Computed values

With r²SCAN, we obtain for orthorhombic AlGa4Sb5 (Imm2, orthorhombic) an orientationally averaged effective hole mass (harmonic average) of 0.090 mₑ.